Q: What does DFT (r2SCAN) give for YZrPd₂ (Amm2, No. 38)?
A: The electronic DOS in a window of about ±0.2 eV centered on the Fermi energy is 0.663 states/eV per atom, the ⟨v_F⟩ is 3.714 10⁵ m/s, the unscreened plasma energy averaged over polarisation directions is 3.834 eV and the bulk resistivity × MFP, directional mean is 14.64 10⁻¹⁶ Ω m².

Task: estimate the optPBE-vdW result for RhPt2Al4 (R-3m).
Answer: electronic DOS in a window of about ±0.2 eV centered on the Fermi energy 0.171 states/eV per atom

Task: estimate the r2SCAN+SOC result for La₂Pt₄ZnAg₃ (C222, No. 21) (+2% biaxial strain in the (100) plane).
Answer: electronic DOS in a window of about ±0.2 eV centered on the Fermi energy 0.346 states/eV per atom, energy difference ΔE with respect to the unstrained lattice 8.268 meV/atom and average in-plane normal stress (+ tensile, − compressive) 3.188 GPa

Q: What does AM05 give for Cu₂ZnSnSeTe₃ (Cm, No. 8) (+1% biaxial strain in the (001) plane)?
A: The electronic DOS in a window of about ±0.2 eV centered on the Fermi energy is 0.089 states/eV per atom.

Q: What does optPBE-vdW give for LaSiAl (P6₃/mmc, No. 194) (on the lattice of LaGaAl) (remark: doubtful)?
A: The electronic DOS in a window of about ±0.2 eV centered on the Fermi energy is 0.366 states/eV per atom.

Task: estimate the r2SCAN+SOC result for CaCu2Zn3 (P6/mmm).
Answer: electronic DOS in a window of about ±0.2 eV centered on the Fermi energy 0.399 states/eV per atom

Task: estimate the hybrid DFT (HSE06) result for Ta₂NbPt (P4/mmm, No. 123).
Answer: electronic DOS in a window of about ±0.2 eV centered on the Fermi energy 0.706 states/eV per atom and ⟨v_F⟩ 3.895 10⁵ m/s

Task: estimate the vdW-DF result for MgSc₂O (R-3m, No. 166).
Answer: electronic DOS in a window of about ±0.2 eV centered on the Fermi energy 0.710 states/eV per atom and ⟨v_F⟩ 2.574 10⁵ m/s

Task: estimate the TM result for HfIr₂Ga (I4/mmm, No. 139).
Answer: electronic DOS in a window of about ±0.2 eV centered on the Fermi energy 0.218 states/eV per atom and ⟨v_F⟩ 8.873 10⁵ m/s

Task: estimate the DFT (r2SCAN) result for InGaTe (P3m1, No. 156) (+2% uniaxial strain along [0001], other dimensions held).
Answer: electronic DOS in a window of about ±0.2 eV centered on the Fermi energy 0.304 states/eV per atom, ⟨v_F⟩ 8.317 10⁵ m/s, energy difference ΔE with respect to the unstrained lattice 1.818 meV/atom and tension-positive uniaxial stress 0.994 GPa

Q: What does DFT (r2SCAN) give for Zr₂CS (R3m, No. 160) (remark: doubtful: the average over energy may be far from the value at the Fermi level itself, and can even change the other way)?
A: The electronic DOS in a window of about ±0.2 eV centered on the Fermi energy is 0.116 states/eV per atom.

Task: estimate the mBEEF result for AgCuIn₂ (Amm2, No. 38).
Answer: electronic DOS in a window of about ±0.2 eV centered on the Fermi energy 0.278 states/eV per atom

Task: estimate the DFT (r2SCAN) result for HfIrAg₂ (P4/mmm, No. 123).
Answer: electronic DOS in a window of about ±0.2 eV centered on the Fermi energy 0.726 states/eV per atom, ⟨v_F⟩ 3.765 10⁵ m/s, unscreened plasma energy averaged over polarisation directions 4.798 eV, in-plane Drude plasma frequency 5.014 eV, free-carrier plasma energy in the c direction 4.333 eV and bulk resistivity × MFP, directional mean 10.90 10⁻¹⁶ Ω m²

Task: estimate the vdW-DF-cx result for GeSiC (Imm2, No. 44).
Answer: electronic DOS in a window of about ±0.2 eV centered on the Fermi energy 0.082 states/eV per atom

Task: estimate the LDA (VWN) result for PtPd2Si2 (P4/mbm).
Answer: electronic DOS in a window of about ±0.2 eV centered on the Fermi energy 0.194 states/eV per atom

Task: estimate the DFT-PBEsol result for BaAgSiGe₂ (I4mm, No. 107).
Answer: electronic DOS in a window of about ±0.2 eV centered on the Fermi energy 0.229 states/eV per atom, unscreened plasma energy averaged over polarisation directions 4.976 eV, in-plane Drude plasma frequency 5.871 eV, bulk resistivity × MFP, directional mean 19.62 10⁻¹⁶ Ω m² and ρλ figure of merit for basal-plane transport 14.50 10⁻¹⁶ Ω m²